Ba<sub>2</sub>MgIr<sub>2</sub> [Immm] | r²SCAN+rVV10 | density 8.84 g/cm³ | cohesive energy 4.47 eV/atom | states at Fermi level 0.421 per eV per atom
Ca<sub>2</sub>LuSbO<sub>6</sub> [P2<sub>1</sub>/c] | r2SCAN | density 6.14 g/cm³ | energy above competing phases -46 meV/atom | cohesive energy 5.76 eV/atom
germanium [P222] | r²SCAN+rVV10 | density 5.18 g/cm³ | cohesive energy 3.90 eV/atom | states at Fermi level 0.037 per eV per atom [expt.: Ge (Fd-3m): cohesive energy = 3.85 eV per atom (experimental); Ge (cubic, Fd-3m): density = 5.33 g/cm³ (298 K)]
V3Pd22In7 [Fmmm] | r2SCAN | density 10.83 g/cm³ | cohesive energy 4.23 eV/atom | states at Fermi level 0.452 per eV per atom
MgThN2 [R-3m] | r²SCAN+rVV10 | density 8.05 g/cm³ | energy above competing phases 144 meV/atom | cohesive energy 5.82 eV/atom
Zn(NH2)F [Pmm2] | r2SCAN | density 3.54 g/cm³ | energy above competing phases 30 meV/atom | cohesive energy 3.39 eV/atom
Ta<sub>4</sub>Sb [P4/nmm] | r2SCAN | density 14.01 g/cm³ | energy above competing phases 89 meV/atom | cohesive energy 6.93 eV/atom | states at Fermi level 0.67 per eV per atom
VB<sub>2</sub>O<sub>4</sub> [C2/c] | r²SCAN+U | density 4.04 g/cm³ | energy above competing phases -21 meV/atom
Ac<sub>3</sub>MgIr [Pnma] | r²SCAN+rVV10 | density 7.83 g/cm³ | energy above competing phases 97 meV/atom | cohesive energy 4.50 eV/atom | states at Fermi level 0.85 per eV per atom
Sc<sub>2</sub>Te<sub>2</sub>Se [Fddd] | r2SCAN | density 5.00 g/cm³ | energy above competing phases 11 meV/atom | cohesive energy 4.63 eV/atom
NiNb<sub>7</sub>V<sub>7</sub>AsO<sub>32</sub> [P1] | r²SCAN+U | density 5.34 g/cm³ | energy above competing phases 40 meV/atom
Na2ZnH2Te [Pnma] | r²SCAN+rVV10 | density 3.30 g/cm³ | energy above competing phases 71 meV/atom | cohesive energy 2.34 eV/atom
Sc2Te [C2/m] | r²SCAN+rVV10 | density 4.59 g/cm³ | energy above competing phases 215 meV/atom | cohesive energy 4.36 eV/atom | states at Fermi level 0.70 per eV per atom
ZrInB [P-3m1] | r²SCAN+rVV10 | density 7.19 g/cm³ | energy above competing phases 120 meV/atom | cohesive energy 5.59 eV/atom | states at Fermi level 0.63 per eV per atom
Ta<sub>3</sub>InC<sub>2</sub> [P6<sub>3</sub>/mmc] | r2SCAN | density 13.51 g/cm³ | cohesive energy 7.48 eV/atom | states at Fermi level 0.107 per eV per atom
MgMo<sub>3</sub>F<sub>20</sub> [C2/m] | r²SCAN+U+rVV10 | density 3.51 g/cm³ | energy above competing phases 47 meV/atom
CsNaLiAlO<sub>3</sub> [Ama2] | r2SCAN | density 3.88 g/cm³ | cohesive energy 4.46 eV/atom
LiMg<sub>3</sub>Ga<sub>3</sub>Te<sub>8</sub> [P-4] | r2SCAN | density 4.51 g/cm³ | energy above competing phases 10 meV/atom | cohesive energy 2.98 eV/atom
CrWTa₅C₅ [No. 8] | r2SCAN | density 13.64 g/cm³ | energy above competing phases 118 meV/atom | cohesive energy 7.90 eV/atom | states at Fermi level 0.37 per eV per atom
BaSrNdAlSe<sub>5</sub> [Fmmm] | r2SCAN | density 5.35 g/cm³ | energy above competing phases 47 meV/atom
Cd2Be3Se4S [P1] | r²SCAN+rVV10 | density 4.90 g/cm³ | energy above competing phases 49 meV/atom | cohesive energy 3.68 eV/atom
tantalum nitride [Amm2] | r2SCAN | density 14.70 g/cm³ | energy above competing phases 26 meV/atom | cohesive energy 7.70 eV/atom | states at Fermi level 0.04 per eV per atom [expt.: TaN (hexagonal, P-62m): cohesive energy = 7.8 eV per atom (atomization enthalpy at 298 K, thermochemical cycle); TaN (phase not stated): density = 14.1 g/cm³ (X-ray density)]
KTh<sub>2</sub>ONF<sub>4</sub> [I-4m2] | r²SCAN+rVV10 | density 7.06 g/cm³ | cohesive energy 6.50 eV/atom
Sr<sub>3</sub>BeIn<sub>8</sub>I<sub>32</sub> [Cm] | optB86b-vdW | density 4.54 g/cm³ | energy above competing phases 54 meV/atom